Computed values

Li2MgSnTe4 in I-4; WC; lowest optical phonon frequency at Γ (imaginary shown as negative) 36.87 1/cm
CsScH2P2O8 in P2_1/c, no. 14, uniaxial [100] strain of +4.5%, laterally clamped; DFT (PBEsol); lowest optical phonon frequency at Γ (imaginary shown as negative) 27.99 1/cm; ε∞ (isotropic average) 2.870; orientationally averaged refractive index in the long-wavelength limit 1.694
Cu3NbSeTe3 in R3m; MACE-MPA-0+D3(BJ) (machine-learned potential); lowest optical phonon frequency at Γ (imaginary shown as negative) 55.04 1/cm
Be5STe4 in Imm2, no. 44; DFT (PBEsol); lowest optical phonon frequency at Γ (imaginary shown as negative) 68.49 1/cm
C4H11NO2 in P2_1/c, no. 14, external pressure of 3 GPa; rVV10; lowest optical phonon frequency at Γ (imaginary shown as negative) 71.10 1/cm
Ti4C3Bi in R-3m, no. 166; PET-OMAD-S (machine-learned potential); lowest optical phonon frequency at Γ (imaginary shown as negative) 60.72 1/cm
CrMn2AlB4 (chromium manganese aluminum boride) in Pmmm, no. 47; HSE12s; lowest optical phonon frequency at Γ (imaginary shown as negative) 160.9 1/cm
C12H12O4 in C2/m, no. 12; PET-OMat-S+D3(BJ) (machine-learned potential) (remark: doubtful: it relaxed to a cell whose proportions differ from the given one's by over 8%); lowest optical phonon frequency at Γ (imaginary shown as negative) 71.73 1/cm
Ce2YMn4Sn4 intermetallic in Immm, no. 71; PET-OMat-S (machine-learned potential); lowest optical phonon frequency at Γ (imaginary shown as negative) 38.46 1/cm
Ga2Al2NP3 in P3m1, no. 156; PET-OMat-S (machine-learned potential); lowest optical phonon frequency at Γ (imaginary shown as negative) 63.94 1/cm
Al5Pt4Mn intermetallic in P4/mmm, no. 123; MACE-MPA-0 (machine-learned potential); lowest optical phonon frequency at Γ (imaginary shown as negative) 38.45 1/cm
Nb5WV4 intermetallic in P4/mmm, no. 123; PET-OMat-S (machine-learned potential); lowest optical phonon frequency at Γ (imaginary shown as negative) -32.04 1/cm
FrK2Ag3Sb2 (francium potassium silver antimonide) in R-3m, no. 166; r2SCAN meta-GGA; lowest optical phonon frequency at Γ (imaginary shown as negative) 41.22 1/cm
C20H28Cl2O4 in P2_1/c, no. 14; r2SCAN+D3(BJ); lowest optical phonon frequency at Γ (imaginary shown as negative) 19.88 1/cm; ε∞ (isotropic average) 2.547; orientationally averaged refractive index in the long-wavelength limit 1.596
Co3Cu intermetallic in P-6m2, no. 187; PET-OMat-S (machine-learned potential); lowest optical phonon frequency at Γ (imaginary shown as negative) 87.92 1/cm
Rb3O4F in I4/mmm; SevenNet-0 (machine-learned potential); lowest optical phonon frequency at Γ (imaginary shown as negative) 17.95 1/cm
Fe2MnPdNi4 in P4/mmm; r2SCAN meta-GGA; lowest optical phonon frequency at Γ (imaginary shown as negative) 122.1 1/cm
Li2LuMnSe4 in P2/m; PET-OMat-S (machine-learned potential); lowest optical phonon frequency at Γ (imaginary shown as negative) -34.77 1/cm
La2Zr2S7 (lanthanum zirconium sulfide) in Fd-3m, no. 227; SevenNet-l3i5 (machine-learned potential); lowest optical phonon frequency at Γ (imaginary shown as negative) 26.87 1/cm
Cd2HgZnS4 (cadmium mercury zinc sulfide) in Cm, no. 8; MACE-MPA-0 (machine-learned potential); lowest optical phonon frequency at Γ (imaginary shown as negative) 30.10 1/cm
GeHfO3 in R3m, no. 160; MACE-MPA-0 (machine-learned potential); lowest optical phonon frequency at Γ (imaginary shown as negative) 151.3 1/cm
C2H5N7O4 in P21/c; rVV10; lowest optical phonon frequency at Γ (imaginary shown as negative) 43.01 1/cm
Mg3Pd4Pb2 intermetallic in P-3m1, no. 164; MACE-MPA-0 (machine-learned potential); lowest optical phonon frequency at Γ (imaginary shown as negative) 33.76 1/cm
Hf2TaVGe2 (hafnium tantalum vanadium germanide) in Immm, no. 71; DFT (PBEsol); lowest optical phonon frequency at Γ (imaginary shown as negative) 96.45 1/cm